First-principles data

| Formula | Space group | Theory | Result |
|---|---|---|---|
| 211 MAX phase chromium aluminum carbide | - | r2SCAN | 11 component of the elastic stiffness tensor in Voigt notation 347 GPa; 12 component of the elastic stiffness tensor in Voigt notation 64.7 GPa; 13 component of the elastic stiffness tensor in Voigt notation 82.8 GPa; 33 component of the elastic stiffness tensor in Voigt notation 347 GPa; 44 component of the elastic stiffness tensor in Voigt notation 130 GPa |
| monoclinic LaHfNbN3 | P21/m, monoclinic | r2SCAN | main component V_zz of the EFG tensor at La -8.83 ×10²¹ V/m²; η of the EFG at La 0.67; magnitude of the La quadrupole coupling constant 44.0 MHz; highest zero-field quadrupole resonance frequency of the La nuclei 8.98 MHz; main component V_zz of the EFG tensor at Hf -11.3 ×10²¹ V/m²; η of the EFG at Hf 0.25 |
| monoclinic CoTi2O2(PO4)2 | P21/c, monoclinic | r2SCAN+U | bulk modulus K 105 GPa |
| rhombohedral Y4Rh2Ir | R-3m, rhombohedral | r2SCAN | real part of the dielectric function at 633 nm -6.0; imaginary dielectric function ε_2(633 nm) 16 |
| triclinic Sc11Nb3O24 | P1, triclinic | r2SCAN | electron density-of-states effective mass 7.2 m0; effective DOS N_c (T = 300 K) 4.9e+20 per cm³; energy distance from the lowest conduction band to the next 0.04 eV; hole mass 12 m0; hole density-of-states effective mass 8.3 m0; effective DOS N_v (T = 300 K) 6e+20 per cm³ |
| tetragonal La4Sn2As | I-42d, tetragonal | r2SCAN | NN La–As separation 3.09 Å; NN La–Sn separation 3.22 Å |
| rhombohedral KRa2Ni2F9 | R3m, rhombohedral | r2SCAN+U | net spin moment 0.0 Bohr magnetons per atom |
| orthorhombic C7H9FO3 | P212121, orthorhombic | r2SCAN+rVV10 | per-atom electron population of the occupied C(2p) states 2.6; occupied C 2p band center relative to the valence band maximum -4.79 eV; per-atom electron population of the occupied H(1s) states 0.6; occupied H 1s band center relative to the valence band maximum -5.14 eV; per-atom electron population of the occupied O(2p) states 4.7; occupied O 2p band center relative to the valence band maximum -3.21 eV |